First-principles data

According to r2SCAN, InGa3NSb3 (P3m1) has a ΔH_f of 0.11 eV atom⁻¹. According to mBEEF, PtTaNbTe6 (Cm) (remark: doubtful: it includes the strain energy of another functional's geometry) has a ΔH_f of -0.41 eV atom⁻¹.